First-principles data

* TiFePt14 [P4/mmm]: DFT-r2SCAN plasma frequency ωp 4.70 eV, rms Fermi velocity ⟨v_F²⟩^(1/2) 3.50 ×10⁵ m/s, resistivity–mean free path product (ρλ) 9.12 ×10⁻¹⁶ Ω m², smallest intraband plasma frequency 4.12 eV, maximum Drude plasma frequency 4.96 eV, resistivity scaling figure of merit ρλ for the best axis 8.65 ×10⁻¹⁶ Ω m²
* PtGaCrO6 [P42nm]: DFT-r2SCAN plasma frequency ωp 0.57 eV, rms Fermi velocity ⟨v_F²⟩^(1/2) 1.53 ×10⁵ m/s, resistivity–mean free path product (ρλ) 259 ×10⁻¹⁶ Ω m², smallest intraband plasma frequency 0.26 eV, maximum Drude plasma frequency 0.67 eV, resistivity scaling figure of merit ρλ for the best axis 193 ×10⁻¹⁶ Ω m²
* IrAl3 [P63/mmc]: DFT-r2SCAN plasma frequency ωp 3.45 eV, rms Fermi velocity ⟨v_F²⟩^(1/2) 5.52 ×10⁵ m/s, resistivity–mean free path product (ρλ) 27.6 ×10⁻¹⁶ Ω m², smallest intraband plasma frequency 3.37 eV, maximum Drude plasma frequency 3.60 eV, resistivity scaling figure of merit ρλ for the best axis 19.7 ×10⁻¹⁶ Ω m²
* Sb2Te [Cmcm]: r2SCAN+rVV10 plasma frequency ωp 7.64 eV, rms Fermi velocity ⟨v_F²⟩^(1/2) 11.7 ×10⁵ m/s, resistivity–mean free path product (ρλ) 10.3 ×10⁻¹⁶ Ω m², smallest intraband plasma frequency 6.59 eV, maximum Drude plasma frequency 8.54 eV, resistivity scaling figure of merit ρλ for the best axis 8.40 ×10⁻¹⁶ Ω m²